Simulation summary

- bare Si(100), with buckled dimers (p(2×2)), C atom (bonded to 3 F and C; one of 2 alike) of intact adsorbed hexafluoroacetylacetone (enol), coverage 0.85 per nm²: r2SCAN on r2SCAN+rVV10 geometries (remark: less sure, as electrons probably drifted into a level that the hole pulls down) Bader charge of C (with the core hole, counting its charge) 0.86 e, adsorbate's gain of Bader electrons with the core hole (which overstates the charge transfer) 0.18
- OH-terminated amorphous SiO2 (4.1 OH nm⁻²), C atom (in C16H41HfN4; bonded to 2 H, N and C; C-N 1.45 Å, C-C 1.52 Å; one of 5 alike) of reacted Hf(NEt2)4 (turned into C16H41HfN4 (with H from the slab, on O)), areal coverage of 0.34 per square nanometer: r2SCAN on r2SCAN+rVV10 geometries (remark: one small patch, and a learned potential made the glass; the surface is metastable, as it has a lower form; other products may be lower) Bader charge of C (ground state) 0.39 e, Bader charge of C (with the core hole, counting its charge) -0.71 e, adsorbate's gain of Bader electrons with the core hole (which overstates the charge transfer) 0.06, range of the initial-state C 1s shifts over the like atoms (highest less lowest) 0.34 eV
- bare Mo(110), C atom (in C2H4; bonded to 2 H and C, and to 3 Mo of the surface) of the adsorbed product of the step Et* → CH2=CH2* + H* (earlier: Et is adsorbed alone), coverage 0.89 per nm²: r2SCAN on r2SCAN+rVV10 geometries (remark: the product may have lower forms) Bader charge of C (ground state) -0.52 e, Bader charge of C (with the core hole, counting its charge) -1.23 e, adsorbate's gain of Bader electrons with the core hole (which overstates the charge transfer) 0.70
- (0001) surface of β-Si3N4 with NH2 and NH coverages of 6.0 and 6.0 nm⁻², C atom (in C5HF6O2, which has no bond to the surface; bonded to 3 F and C; one of 2 alike) of reacted hexafluoroacetylacetone (enol) (split into C5HF6O2 (with no bond to the surface) and H (on N)), areal coverage of 0.67 per square nanometer: r2SCAN on r2SCAN+rVV10 geometries (remark: other products may be lower) Bader charge of C (ground state) 1.80 e, Bader charge of C (with the core hole, counting its charge) 0.90 e, adsorbate's gain of Bader electrons with the core hole (which overstates the charge transfer) 0.06, range of the initial-state C 1s shifts over the like atoms (highest less lowest) 0.06 eV
- bare Ru(0001), C atom (in C14H17Ru; bonded to 3 C and Ru; C-C 1.43 to 1.50 Å, C-Ru 2.17 Å) of the adsorbed product of the step Ru(EtCp)2 → C14H17Ru* + H* (Ru(EtCp)2 dissociates at a C-H bond of an ethyl's CH3), coverage 0.99 per nm²: r2SCAN on r2SCAN+rVV10 geometries (remark: the product may have lower forms; the hole is probably overscreened in this small cell; a charge-transfer final state, so the main line may lie higher) Bader charge of C (with the core hole, counting its charge) -1.19 e, adsorbate's gain of Bader electrons with the core hole (which overstates the charge transfer) 0.74
- clean (110)-oriented RuAl surface, C atom (bonded to H, 2 C and Zr; one of 5 alike) of intact adsorbed ZrCp(NMe2)3, areal coverage of 1.00 per square nanometer: r2SCAN on r2SCAN+rVV10 geometries (remark: the hole is probably overscreened in this small cell; a charge-transfer final state, so the main line may lie higher) Bader charge of C (with the core hole, counting its charge) -1.28 e, adsorbate's gain of Bader electrons with the core hole (which overstates the charge transfer) 0.78
- OH-terminated m-HfO2(-111) (terminal OH: 2.3 nm⁻², bridging OH: 2.3 nm⁻²), C atom (bonded to 2 H and 2 C; one of 2 alike) of intact adsorbed BuOH, areal coverage of 0.76 per square nanometer: r2SCAN on r2SCAN+rVV10 geometries Bader charge of C (ground state) 0.06 e, Bader charge of C (with the core hole, counting its charge) -1.06 e, adsorbate's gain of Bader electrons with the core hole (which overstates the charge transfer) 0.10
- bare amorphous InGaZnO4, C atom (in C6H15InN; bonded to 2 H and 2 C) of reacted (3-dimethylaminopropyl)dimethylindium (split into C6H15InN (on O) and CH3 (on In)), coverage 0.86 per nm²: r2SCAN on r2SCAN+rVV10 geometries (remark: one small patch, and a learned potential made the glass; other products may be lower) Bader charge of C (ground state) 0.09 e, Bader charge of C (with the core hole, counting its charge) -1.05 e, adsorbate's gain of Bader electrons with the core hole (which overstates the charge transfer) 0.11
- 4H-SiC, F interstitial defect complexed with an O interstitial defect (F(i)–O(i)), 4H polytype, -1 charge state, C site with 4 Si neighbors at 1.88–1.90 Å: r2SCAN meta-GGA Bader charge of C (mean over 3 atoms 2.9 Å from the defect's centre) -2.69 e, Bader charge of C (one atom 3.5 Å from the defect's centre) -2.71 e, Bader charge of C (one atom 3.6 Å from the defect's centre) -2.71 e, Bader charge of Si (one atom 4.2 Å from the defect's centre) 2.77 e, Bader charge of C (one atom 4.3 Å from the defect's centre) -2.75 e
- bare Rh(111) slab, C atom (bonded to F and 2 C, and to Rh of the surface; one of 2 alike) of intact adsorbed hexafluorobutadiene, areal coverage of 1.01 per square nanometer: r2SCAN on r2SCAN+rVV10 geometries Bader charge of C (ground state) 0.52 e, Bader charge of C (with the core hole, counting its charge) -0.38 e, adsorbate's gain of Bader electrons with the core hole (which overstates the charge transfer) 0.98
- clean (-111)-oriented monoclinic ZrO2 surface, C atom (in C9H24HfN3; bonded to 3 H and N; one of 3 alike) of the adsorbed product of the step Hf(NEtMe)4 → Hf(NEtMe)3* + NEtMe*, areal coverage of 0.75 per square nanometer: r2SCAN on r2SCAN+rVV10 geometries (remark: the product may have lower forms) Bader charge of C (ground state) 0.38 e, Bader charge of C (with the core hole, counting its charge) -0.79 e, adsorbate's gain of Bader electrons with the core hole (which overstates the charge transfer) 0.19, range of the initial-state C 1s shifts over the like atoms (highest less lowest) 0.19 eV
- Ir(111)-(2×2) with 0.25 ML of O in fcc sites, C atom (bonded to 3 H and Si; one of 3 alike) of intact adsorbed SiMe3(OMe), areal coverage of 0.98 per square nanometer: r2SCAN on r2SCAN+rVV10 geometries (remark: a bond of the surface opens; the hole is probably overscreened in this small cell) Bader charge of C (with the core hole, counting its charge) -1.38 e, adsorbate's gain of Bader electrons with the core hole (which overstates the charge transfer) 0.36
- bare Cu(111) slab, C atom (in CH3Zn; bonded to 3 H and Zn) of reacted ZnMe2 (split into CH3Zn (on Cu) and CH3 (on Cu)), areal coverage of 1.14 per square nanometer: r2SCAN on r2SCAN+rVV10 geometries (remark: other products may be lower; the hole is probably overscreened in this small cell) Bader charge of C (with the core hole, counting its charge) -1.17 e, adsorbate's gain of Bader electrons with the core hole (which overstates the charge transfer) 0.69
- hydroxylated (0001) surface of α-Al2O3 with a bridging OH density of 15.3 nm⁻², C atom (bonded to 3 H and C; one of 3 alike) of intact adsorbed AlEt3, areal coverage of 0.73 per square nanometer: r2SCAN on r2SCAN+rVV10 geometries Bader charge of C (ground state) 0.02 e, Bader charge of C (with the core hole, counting its charge) -1.09 e, adsorbate's gain of Bader electrons with the core hole (which overstates the charge transfer) 0.07, range of the initial-state C 1s shifts over the like atoms (highest less lowest) 0.10 eV
- hydroxylated hexagonal La2O3(0001) surface at a coverage of 10.0 OH nm⁻², C atom (in C4H12HfN2; bonded to 3 H and N; one of 4 alike) of the adsorbed product of the step O-H* + O-Hf(NMe2)3* → (O)2Hf(NMe2)2* + HNMe2 (earlier: Hf(NMe2)4 binds at O-H and loses NMe2 as HNMe2), areal coverage of 0.83 per square nanometer: r2SCAN on r2SCAN+rVV10 geometries (remark: one of several forms of this termination; the surface is metastable, as it has a lower form; the product may have lower forms; a little less sure, as it converged slowly) Bader charge of C (with the core hole, counting its charge) -0.73 e, adsorbate's gain of Bader electrons with the core hole (which overstates the charge transfer) 0.14